First-principles data

MGGAC gives BaMgTe2 (R3m) a theoretical band gap of 2.11 eV. HSE06 predicts that BeTe (P42/mnm) (at 2 GPa) has a theoretical band gap of 2.51 eV. Experiment gives BeTe (zinc blende, F-43m) at ambient pressure a band gap of 2.8 eV (300 K, indirect, optical reflection). WC gives GeSiO4 (C2221) a theoretical band gap of 4.52 eV. HSE06 gives Mo3W5 (C2) (on the lattice of Nb3W5) a theoretical band gap of 0.00 eV. HSE06 predicts that V4NiZn intermetallic (P4/mmm) has a theoretical band gap of 0.00 eV. PBEsol gives NaLi3Te2 (P-4m2) a theoretical band gap of 2.51 eV. HISS gives BaPb2V6O18 (C2) a theoretical band gap of 4.67 eV. vdW-DF-cx predicts that niobium nickel germanide (NbNi6Ge) (P-6m2) has a theoretical band gap of 0.00 eV. vdW-DF3-opt2 gives Zn2ScNO2 (Cmc21) a theoretical band gap of 2.12 eV. rSCAN gives β-GaS (P63/mmc) a theoretical band gap of 1.94 eV. In experiments on it, the band gap is 2.5 eV. HSE06 gives Ag2CdSiSe3Te (Cm) (biaxially strained by -1.5% in the (100) plane) a theoretical band gap of 1.20 eV. GW (G₀W₀@HSE06) gives BaSrCdB2O6 (Cm) a theoretical band gap of 5.81 eV.